First-principles data

[LAK on r²SCAN geometries] amorphous InGaZnO4 (cooled at 3 K/ps), metal atom (of those within 4 Å) whose 1s level changes most at an O vacancy (charge +2) (remark: such values missed their lab check; a learned potential made the glass; some sites include a lasting rearrangement of the glass): mean abs(C_Q) of ⁶⁷Zn for 11 sites with Zn as that atom = 38.6 MHz, min abs(C_Q) of ⁶⁷Zn over 11 sites where the atom is Zn = 20.0 MHz, greatest magnitude of C_Q = e²qQ/h for ⁶⁷Zn among 11 sites where the species is Zn = 55.7 MHz, variability (1 SD) in the magnitude of the ⁶⁷Zn QCC (C_Q) across 11 Zn-occupied sites = 12.7 MHz, size of the quadrupole coupling C_Q of ⁶⁷Zn (mean over the 4 sites where it's bonded to 3 O) = 52.7 MHz, size of the quadrupole coupling C_Q of ⁶⁷Zn (mean over the 7 sites where it's bonded to 4 O) = 30.6 MHz